Computed values

Within r²SCAN+rVV10, the reaction C4H11N* → C4H8 + H2N* + H* at a full inhibitor layer of butylamine (bound by BuNH2 → C4H11N*; 1.7 per nm²) on NH2/NH-terminated amorphous Si3N4 (4.3 NH2/nm², 4.3 NH/nm²) (surface cell area 1.16 nm²) (remark: this method missed its lab check on layers' densities and losses; its edge-sharing tetrahedra may be unusually reactive; one patch of a glass that a learned potential made; other bonds change too; the slab has a lower form) is found to have a maximum barrier from a local minimum on the reaction path of 1.60 eV and a by-product desorption energy of 0.48 eV.
Within rev-vdW-DF2//r²SCAN+rVV10, the reaction PC4H11O3* → PC4H10O2* + HO* at a full inhibitor layer of butylphosphonic acid (bound by BuPO3H2 → PC4H10O3* + ½ H2; 5.4 per nm²) on bare W(110) slab (surface cell area 1.48 nm²) (remark: r2SCAN+rVV10 missed its lab check on layers' densities and losses; an unconfirmed saddle; other bonds change too) is found to have a maximum barrier from a local minimum on the reaction path of 0.65 eV.